Calculations on C3H10CdNO7P (Cc, #9) with r2SCAN+rVV10 yield an electron effective mass at 4° from the normal to the bc plane of 0.82 m₀, an electron m* (∥ b) of 1.1 m₀ and an effective electron mass at 4° to the c direction of 5.9 m₀.